Crystal & Symmetry & System & Theory & Lowest q = 0 optical phonon frequency ν_opt (minus sign if imaginary) [1/cm] \\
\hline
TiSn2Se6 & C2/m & -1% biaxial strain in the (001) plane & r2SCAN+rVV10 & -108.8 \\